Calculated properties

- monoclinic Ga₂O₃, Mg_Ga-S_O, ground-state configuration in each charge state: HSE06 (remark: not checked against measurements) relaxation volume at charge +1, Fermi level at the top of the valence band 12.4 Å^3, relaxation volume at charge +1, Fermi level at the bottom of the conduction band 19.8 Å^3, sensitivity of the defect formation energy to biaxial tensile strain in the (001) plane, charge state +1, electron chemical potential at the VBM -136 meV/%, formation energy strain slope, uniaxial tension ∥ [100], q = +1, EF − E_VBM = 0 15 meV/%
- CoCp2 adsorbed on bare NiSi(010), in the setting Pnma, whose b is the shortest axis, non-dissociative adsorption, θ = 0.89 nm⁻²: r²SCAN+rVV10 (remark: partly dissociated, with a bond stretched by over 18%; the thin slab distorts; the surface is metastable, as it has a lower form; a bond of the surface opens) net Bader charge of the adsorbate -0.62 e, change in surface work function due to the adsorbate -0.98 eV, absolute value of the Hirshfeld magnetic moment on the adsorbate 0.00 Bohr magnetons
- amorphous SiO₂ surface model (OH coverage = 4.1 nm⁻²), band of the antisymmetric deformation of CH3 bonded to C (mixed with the antisymmetric deformation of CH3 bonded to N; scissor of CH2 bonded to C and N; 5 modes per cell) at the reacting site before the step (O)2Hf(NEtMe)2* + H2O → (O)2Hf(NEtMe)(OH)* + HNEtMe (earlier: Hf(NEtMe)4 binds at O-H and loses NEtMe as HNEtMe, then the grafted group loses NEtMe as HNEtMe to another O-H), cell area 1.5 nm²: rev-vdW-DF2 (remark: not checked against measurements; one small patch, and a learned potential made the glass) IR intensity per cell from the dynamic dipole normal to the surface 2.6 km/mol
- gas-phase reaction Sn(CH₃)I₃ + HI → SnI₄ + CH₄: transition-state theory with Eckart tunneling on PW6B95-D3(BJ)//ωB97X-D3(BJ) (remark: the same calculation in ωB97M-V missed its lab check on rates) log₁₀[k∞(100 °C)/(cm³ molec⁻¹ s⁻¹)] -32.5, log₁₀[k∞(200 °C)/(cm³ molec⁻¹ s⁻¹)] -28.7, log₁₀[k∞(300 °C)/(cm³ molec⁻¹ s⁻¹)] -26.1, log₁₀[k∞(400 °C)/(cm³ molec⁻¹ s⁻¹)] -24.3
- β-Si₃N₄(0001) with surface densities of 6.0 nm⁻² for NH₂ and 6.0 nm⁻² for NH, band of the twist of CH2 bonded to two C (the higher in wavenumber of 2 such; one mode per cell) at the reacting site after the step Ru(chd)(CO)3 → Ru(chd)(CO)2* + CO (chd = 1,3-cyclohexadiene), cell area 1.5 nm²: rev-vdW-DF2 (remark: such values missed their lab check in r2SCAN+rVV10; the product may have lower forms) harmonic wavenumber 1214 cm-1
- a free-standing (001) film of 6 cation layers cut from polar orthorhombic (Pca21) Hf0.5Zr0.5O2, polar axis c, Hf and Zr in alternate planes, with 1 × (O replaced by 2 Cl) on each face per 26 Å² cell, faces named by its polarization as cut: HSE06 on r²SCAN+rVV10 geometries (remark: not checked against measurements; the film left that phase as it relaxed, and what it became depends on the search; rough, as the bare film leaves this phase) E(products) − E(reactants) per O replaced by 2 Cl when the clean slab reacts with HCl and liberates H₂O -0.605 eV
- zinc-blende ZnSe (F-43m), P on Se's site, net spin 0 μB at charge +1 and 1 μB at charge 0: HISS (remark: such values missed their lab check) Franck–Condon relaxation energy in charge state 0 after a vertical transition from charge state +1 2.69 eV
- ferroelectric orthorhombic HfO₂, La_Hf-Hᵢ, charge +1, spin 1/2, about C1 symmetry, nucleus: O with 1 O at 2.07 Å, 2 Hf at 2.09 to 2.11 Å and 1 La at 2.30 Å, with the most spin: DD-PBE0 on HSE06 geometries (remark: a lower, rearranged state exists; the electron may be partly the host's own) isotropic hyperfine interaction with the oxygen-17 nucleus -56.0 MHz, ¹⁷O dipolar hyperfine coupling T (A∥ = a_iso + 2T) -85.1 MHz, ¹⁷O quadrupole coupling constant -8.66 MHz, Voronoi spin population of the atom 0.514 electrons
- gas-phase NiCl₂ + (CH₃)₂NNH₂ ⟶ Ni(CH₃N(CH₃)NH)Cl + HCl: collision-limit rate theory on ωB97M-V//ωB97X-D3(BJ) (remark: this method missed its lab check on rates; no saddle was found, and the real rate may be far lower; a ground state's spin is unsure; the pair may be trapped as a complex) log10 of an upper limit on the reaction probability per collision at 100 °C in the high-pressure limit -5.8, log10 of an upper limit on the reaction probability per collision at 200 °C in the high-pressure limit -4.6, log10 of an upper limit on the reaction probability per collision at 300 °C in the high-pressure limit -3.8, log10 of an upper limit on the reaction probability per collision at 400 °C in the high-pressure limit -3.2
- amorphous In-Zn-O with In:Zn = 1:5, Zn atom (bonded to 4 O; 3.77 Å from the defect) at an O vacancy (charge +2; the missing O was bonded to 1 In and 3 Zn; nearest metals Zn at 1.7 Å, Zn at 1.9 Å, Zn at 2.5 Å, In at 2.7 Å and Zn at 3.3 Å): r2SCAN (remark: such values missed their lab check; a learned potential made the glass; includes a lasting rearrangement of the glass) ⁶⁷Zn quadrupole coupling C_Q (eQV_zz/h) -22.1 MHz, asymmetry parameter of the nuclear quadrupole interaction 0.85
- gas-phase reaction SiHCl₂NH₂ + NH₃ → SiCl₂(NH₂)₂ + H₂: r²SCAN-D4//ωB97X-D3(BJ) (remark: the same calculation in ωB97M-V missed its lab check on activation energies) 298 K activation enthalpy for the singlet channel measured from the separated-reactant asymptote 109.8 kJ mol⁻¹
- atomic H on H-precovered (8.5 nm⁻²) Al/Ni-terminated NiAl(110), surface cell area 1.64 nm²: RPBE//rev-vdW-DF2 (remark: the same calculation in rev-vdW-DF2 missed its lab check on clean surfaces) H₂(g)-referenced formation energy 0.15 eV
- Cl* on Si-terminated TaSi₂(101̄2), chlorine in the energetically favored site, area density 1.0 nm⁻²: r²SCAN+rVV10 on rescaled rev-vdW-DF2 geometries (remark: the same calculation in rev-vdW-DF2 missed its lab check on pure metals; a host atom moved far off its site) reaction energy of HCl(g) → Cl* + ½ H₂(g), negative if exothermic -1.32 eV
- O vacancy–H complex in the interface region of Al₂O₃ on the As-terminated (001) surface of In₀.₅Ga₀.₅As, a-Al₂O₃ region, 1.0 Å from interface 1 (top face of As-terminated In₀.₅Ga₀.₅As(001) facing Al₂O₃): TASK (remark: one site in one model; one charge is only metastable; the same calculation in HSE06 missed its lab check) defect transition level (+1/0) above EV of In₀.₅Ga₀.₅As 1.02 eV
- GeSe₂ (amorphous), reaction Ge-Se + HBr → Ge-Br + H-Se of one molecule with one Ge-Se bond, local geometry of one site selected for a low transition state: Ge–Se 2.39 Å, Ge–Se–Ge 103°, 4 Se nearest neighbours at the attacked Ge, 2 Ge at the leaving Se: PBE0-D3(BJ) on r²SCAN+rVV10 geometries (remark: a learned potential made the glass) calculated Eg(Γ) before the molecule arrives 2.58 eV, calculated Γ-point band gap of the supercell in the pre-reaction complex 2.59 eV, calculated product-state energy gap of the cell at the Gamma point 2.62 eV
- am-InGaZnO₄ with a surface OH concentration of 6.9 per nm², B atom (in BCl; bonded to Cl, and to 2 O of the surface) of the adsorbed product of the step O-H* + O-BCl2* → (O)2BCl* + HCl (earlier: BCl3 binds at O-H and loses Cl as HCl), θ = 0.86 nm⁻²: HSE06 ΔSCF on r²SCAN+rVV10 geometries (remark: its lab check passed, but had no case like this; one small patch, and a learned potential made the glass; the surface is metastable, as it has a lower form; the product may have lower forms) B 1s core ionization energy (relative to the vacuum level of the surface with no adsorbate, calibrated using one experimental peak) 196.71 eV